{"formula": "Ti2Ir2RhPt3", "sg": "Fmmm", "xc": "r²SCAN", "density of states within about 0.4 eV of the Fermi energy [states/eV per atom]": 0.494, "ω_max(Γ) of the simulation cell [1/cm]": 237.7, "ΔE_mix vs. P4/mmm TiIrPt2 and P4/mmm TiIrRh2 [meV atom⁻¹]": -21.79}
{"formula": "Fe3GaAl2", "sg": "P4/mmm", "case": "-3.6% biaxial strain in the (001) plane", "xc": "PET-OMat-S (machine-learned potential)", "remark": "without LO-TO splitting", "maximum zone-center phonon frequency (no LO-TO splitting) [1/cm]": 343}
{"formula": "Na2LiRhH6", "sg": "Fm-3m", "xc": "DFT-LDA", "mean clamped-ion dielectric constant": 4.463, "polarization-averaged long-wavelength refractive index": 2.113, "linear birefringence (e-ray index minus o-ray index)": 0.000}
{"formula": "B2AsN", "sg": "P-4m2", "case": "at 2 GPa", "xc": "GFN1-xTB (tight binding)", "remark": "without LO-TO splitting", "maximum zone-center phonon frequency (no LO-TO splitting) [1/cm]": 859}
{"formula": "Hg2MgTe3", "sg": "Imm2", "xc": "r²SCAN", "average electron effective mass [m_0]": 0.06}
{"formula": "RuN2", "sg": "Pnnm", "xc": "SCAN+rVV10", "density of states within about 0.2 eV of the Fermi energy [states/eV per atom]": 0.342}
{"formula": "La2Rh4NiPtB2", "sg": "I4/mmm", "xc": "r²SCAN", "remark": "without LO-TO splitting", "maximum zone-center phonon frequency (no LO-TO splitting) [1/cm]": 609}
{"formula": "Nb4Co", "sg": "Fmmm", "xc": "PET-OMat-S (machine-learned potential)", "atomic volume [Å³/atom]": 16.7}
{"formula": "Hf2AlN", "sg": "P63/mmc", "case": "on the lattice of Ti2AlN", "xc": "r²SCAN", "mean nearest-neighbour distance [Å]": 2.289, "average distance from the Hf site to its 3 nearest neighbors [Å]": 2.139}
{"formula": "Ni3In2Se2", "sg": "R-3m", "case": "-2.25% biaxial strain in the (11-20) plane", "xc": "GGA-PBEsol", "density of states within about 0.2 eV of the Fermi energy [states/eV per atom]": 0.511, "strain energy [meV atom⁻¹]": 7.955, "average in-plane stress (tensile positive) [GPa]": -3.507}
{"formula": "Zr2CrAu", "sg": "Fm-3m", "case": "on the lattice of Zr2MoAu", "xc": "HSE", "remark": "doubtful", "lowest zone-center optical phonon frequency (negative if imaginary) [1/cm]": 72.51}
{"formula": "Ti3Al5", "sg": "Cmmm", "xc": "GAM", "computed energy band gap [eV]": 0.00}
{"formula": "CdPb4Te5", "sg": "I4/mmm", "xc": "r²SCAN", "atomic volume [Å³/atom]": 33.6}
{"formula": "AgH", "sg": "P63/mmc", "xc": "PET-OMAD-S (machine-learned potential)", "atomic volume [Å³/atom]": 9.8}
{"formula": "Hg4Br3Cl3I2", "sg": "Fmm2", "xc": "PET-OMAD-S+D3(BJ) (machine-learned potential)", "ω_max(Γ) of the simulation cell [1/cm]": 246.3}
{"formula": "VGaF6", "sg": "R-3", "case": "+2.25% biaxial strain in the (0001) plane, other dimensions held", "xc": "GGA-PBEsol", "remark": "without LO-TO splitting", "maximum zone-center phonon frequency (no LO-TO splitting) [1/cm]": 629}
{"formula": "In3Ga5P2As6", "sg": "R3m", "case": "+0.8% biaxial strain in the (0001) plane", "xc": "MACE-MPA-0+D3(BJ) (machine-learned potential)", "lowest zone-center optical phonon frequency (negative if imaginary) [1/cm]": 24.85}
{"formula": "monoclinic Cu2SiS3", "sg": "Cc", "xc": "HSE", "cell length a [Å]": 6.350, "lattice constant b [Å]": 11.23, "unit-cell edge length c [Å]": 6.300, "ρ [g/cm3]": 3.904, "mean nearest-neighbour distance [Å]": 2.178, "β angle of the conventional unit cell [deg]": 107.8, "experiment": "a = 5.29, c = 10.156 Å (low-temperature form, 298 K, on the paper's own axes), density = 3.63 g/cm³ (low-temperature)"}
{"formula": "GaSbO4", "sg": "F-43m", "xc": "r²SCAN", "static dielectric constant": 5.5}
{"formula": "CdY3N", "sg": "Pm-3m", "xc": "GGA-PBEsol", "lowest zone-center optical phonon frequency (negative if imaginary) [1/cm]": 101.1}
{"formula": "CaZn2Si2", "sg": "P63/mmc", "xc": "GGA-PBEsol", "computed energy band gap [eV]": 0.00}
{"formula": "CdO", "sg": "I4/m", "case": "+1.2% uniaxial strain along [100]", "xc": "r²SCAN", "strain energy [meV atom⁻¹]": 0.364, "uniaxial stress (+ tensile, − compressive) [GPa]": 0.531}
{"formula": "Cs2NaAsBr2Cl4", "sg": "I4/mmm", "xc": "MACE-MPA-0 (machine-learned potential)", "formation energy per atom [eV atom⁻¹]": -1.52}
{"formula": "AgGeSiP3", "sg": "Cm", "xc": "r²SCAN", "formation energy per atom [eV atom⁻¹]": -0.08}
{"formula": "MgZn2Te3", "sg": "P-4m2", "xc": "r2SCAN+D3(BJ)", "atomic volume [Å³/atom]": 29.7}
{"formula": "KHg2InSe4", "sg": "I222", "xc": "HSE", "average electron effective mass [m_0]": 0.27}
{"formula": "Sc2Ru3Sn", "sg": "P-3m1", "xc": "rev-vdW-DF2", "density of states within about 0.2 eV of the Fermi energy [states/eV per atom]": 0.764}
{"formula": "HfSiC2", "sg": "Pmc21", "xc": "r²SCAN", "remark": "doubtful", "average electron effective mass [m_0]": 0.76}
{"formula": "B4PAsSb2", "sg": "Pmm2", "case": "at 6 GPa", "xc": "rev-vdW-DF2", "lowest zone-center optical phonon frequency (negative if imaginary) [1/cm]": 106.2}
{"formula": "Si3GeS4Se4", "sg": "Imm2", "xc": "SCAN", "remark": "doubtful: it includes the strain energy of another functional's geometry", "ΔE_mix vs. Cmmm SiSSe and Cmmm GeSSe [meV atom⁻¹]": 1.472}
{"formula": "TiNi6In", "sg": "P4/mmm", "xc": "r²SCAN", "atomic volume [Å³/atom]": 12.0}
{"formula": "Ca2S3O3", "sg": "C2", "xc": "GGA-PBEsol", "remark": "doubtful", "mean clamped-ion dielectric constant": 6.289, "polarization-averaged long-wavelength refractive index": 2.508}